1. α-In2Se3-type monolayer of In2S3 in its polar form, the polar form is taken with its fourfold metal below and sixfold above, in an applied vertical field D/ε0, positive upward, atoms held fixed: r2SCAN+rVV10 (remark: not checked against measurements) out-of-plane electronic polarizability per area over ε0 (slope of the potential step against the field) 7.68 Å
2. MoSSe/MoSSe bilayer (AbA BcB, bottom layer Se-Mo-S, top layer S-Mo-Se, both read upward), planes listed from the bottom, A/B/C for anions, vertical displacement field given as D/ε0, positive values point upward, atomic coordinates frozen: HSE06 on r2SCAN+rVV10 geometries (remark: not checked against measurements) out-of-plane electronic polarizability per area over ε0 (slope of the potential step against the field) 10.60 Å
3. bilayer α-In2Se3 with oppositely polarized layers (tetrahedral sides inward) in AcBbA BcCaB registry, planes listed from the bottom, A/B/C for anions, vertical displacement field given as D/ε0, positive values point upward, atomic coordinates frozen: r2SCAN+rVV10 (remark: not checked against measurements) out-of-plane electronic polarizability per area over ε0 (slope of the potential step against the field) 16.82 Å
4. few-layer WS2 (N = 3, stacking order AbA BcB AbA), planes listed from the bottom, A/B/C for anions, vertical displacement field given as D/ε0, positive values point upward, atomic coordinates frozen: HSE06 on r2SCAN+rVV10 geometries (remark: not checked against measurements) out-of-plane electronic polarizability per area over ε0 (slope of the potential step against the field) 15.12 Å
5. a 4-layer stack of BN in Ab Bc Ab Bc stacking, sites lettered from the bottom, anions in capitals, in an applied vertical field D/ε0, positive upward, atoms held fixed: LDA (remark: not checked against measurements) out-of-plane electronic polarizability per area over ε0 (slope of the potential step against the field) 8.34 Å
6. parallel vdW bilayer with the lower MoS2 layer on AbA sites and the upper WS2 layer on BcB sites, bottom-to-top site notation, anions capitalized, strained to a shared in-plane lattice, under an external field D/ε0 along the layer normal, positive from bottom to top, ions frozen: LDA (remark: not checked against measurements) out-of-plane electronic polarizability per area over ε0 (slope of the potential step against the field) 10.35 Å
7. AP-stacked WSe2/MoSe2 vdW heterobilayer (bottom → top, AbA CbC), bottom-to-top site notation, anions capitalized, strained to a shared in-plane lattice, under an external field D/ε0 along the layer normal, positive from bottom to top, ions frozen: HSE06 on r2SCAN+rVV10 geometries (remark: not checked against measurements) out-of-plane electronic polarizability per area over ε0 (slope of the potential step against the field) 11.02 Å
8. antiparallel-stacked ZrSe2 bilayer in the AbC AcB configuration, planes listed from the bottom, A/B/C for anions, vertical displacement field given as D/ε0, positive values point upward, atomic coordinates frozen: rev-vdW-DF2 (remark: not checked against measurements) out-of-plane electronic polarizability per area over ε0 (slope of the potential step against the field) 10.66 Å
9. a CuInP2S6-type monolayer of CuInP2Se6 in its polar form, the polar form is taken with its dipole pointing up, in an applied vertical field D/ε0, positive upward, atoms held fixed: HSE06 on r2SCAN+rVV10 geometries (remark: not checked against measurements) out-of-plane electronic polarizability per area over ε0 (slope of the potential step against the field) 5.46 Å
10. 3L WSe2 (AbA CaC AbA), planes listed from the bottom, A/B/C for anions, vertical displacement field given as D/ε0, positive values point upward, atomic coordinates frozen: rev-vdW-DF2 (remark: not checked against measurements) out-of-plane electronic polarizability per area over ε0 (slope of the potential step against the field) 17.01 Å
11. 3L MoSe2 (AbA CaC AbA), planes listed from the bottom, A/B/C for anions, vertical displacement field given as D/ε0, positive values point upward, atomic coordinates frozen: LDA (remark: not checked against measurements) out-of-plane electronic polarizability per area over ε0 (slope of the potential step against the field) 16.93 Å
12. WSSe/WSSe bilayer (AbA BcB, bottom layer Se-W-S, top layer S-W-Se, both read upward), planes listed from the bottom, A/B/C for anions, vertical displacement field given as D/ε0, positive values point upward, atomic coordinates frozen: LDA (remark: not checked against measurements) out-of-plane electronic polarizability per area over ε0 (slope of the potential step against the field) 10.80 Å